DFT results

Ti3Mo3CN2 in P31m by PET-OMat-S (machine-learned potential) => elastic tensor component C44 67.73 GPa, Poisson's ratio (Voigt–Reuss–Hill average) 0.305, longitudinal acoustic velocity (polycrystalline average) 7.027 km s⁻¹, transverse elastic wave velocity in the polycrystal 3.725 km s⁻¹, Debye temperature from elastic wave velocities 535.2 K
TiFe5Co3 in No. 44 by SevenNet-l3i5 (machine-learned potential) => lowest optical-branch frequency at the BZ center (negative for an imaginary mode) 91.52 1/cm
EuInSbBi in No. 191 by PBE+U => net magnetic moment μ 0.00 μB per atom
Co5Al7 in No. 38 by GAM => net magnetic moment μ 0.31 μB per atom
AgCu in No. 123, ε_[110] = -2.25%, uniaxial by r2SCAN => volume 14.4 A^3/atom
ZrFe2Sn in No. 225 by r2SCAN => Poisson's ratio (Voigt–Reuss–Hill average) 0.239, longitudinal acoustic velocity (polycrystalline average) 6.186 km s⁻¹, transverse elastic wave velocity in the polycrystal 3.622 km s⁻¹, Debye temperature from elastic wave velocities 486.0 K
Ba6Tc2N6O in No. 148 by PBEsol (remark: doubtful) => mean bond length between the Tc site and its 3 nearest neighbours 1.800 Å
CsInMo2O8 in No. 164, ε_[11-20] = -1.2%, uniaxial by HSE06 => volume 20.6 A^3/atom
Zr2MnS4 in No. 227, magnetic moments reversed on every other (001) plane by SCAN+rVV10 (remark: doubtful: it includes the strain energy of another functional's geometry) => energy difference ΔE with respect to the ferromagnetically initialised state 21.10 meV per Mn atom
C6H8N2 in No. 14, at a pressure of 4.5 GPa by DSH => theoretical direct gap E_g,dir 5.670 eV
Ag2AuAl in No. 123 by PBEsol => unit cell dimension a 2.907 Å, c 7.724 Å, mass density 11.18 g cm⁻³, mean NN distance 2.784 Å
ZrMo2Si3C6 in No. 156 by M06-SX => theoretical VBM–CBM gap 0.00 eV
Mg3MoN3 in No. 63, (001) biaxial strain, ε = -0.8% by PET-OMAD-S (machine-learned potential) (remark: doubtful: it relaxed to a cell whose proportions differ from the given one's by over 8%) => energy relative to the unstrained structure -1.233 meV atom⁻¹, average in-plane stress (σ_xx + σ_yy)/2 (tensile > 0) -2.033 GPa
CuInSi2O6 in No. 146 by r2SCAN => mass density 5.616 g cm⁻³, mean NN distance 1.829 Å, unit cell dimension a 4.802 Å, c 14.68 Å, mean bond length between the Si site and its 6 nearest neighbours 1.796 Å
Rb2LiAsF6 in No. 225, ε_[001] = -2.4%, uniaxial by r2SCAN (remark: doubtful) => hole effective mass (harmonic mean over directions) 2.394 mₑ
C2As4O4Se3 in No. 15 by r2SCAN+D3(BJ) => volume 20.7 A^3/atom
CsCoBr3 in Pm-3m by r2SCAN (remark: not the ground state) => formation enthalpy -1.19 eV per atom
MgZn4S4Te in Imm2 by PET-OMat-S (machine-learned potential) => formation enthalpy -0.81 eV per atom
Au5Cu3 in No. 107, at a pressure of 8 GPa by r2SCAN+SOC => near-Fermi-level density of states (DOS, window half-width ≈ 0.2 eV) 0.265 states/eV per atom
Ti4PtNiAl6 in Imm2 by HISS => volume 14.9 A^3/atom
Al2Te2S3 in No. 12, same cell size and shape as Ga2Te2S3 by r2SCANh => theoretical direct gap E_g,dir 1.687 eV
MgCuZn2Se4 in I-42m by AM05 => near-Fermi-level density of states (DOS, window half-width ≈ 0.2 eV) 0.649 states/eV per atom
B3Sb2As in No. 156 by HSE06 => effective mass of electrons 0.29 mₑ
Ti3Se2Te4 in P-3m1 by HSE06+D3(BJ) => volume 22.9 A^3/atom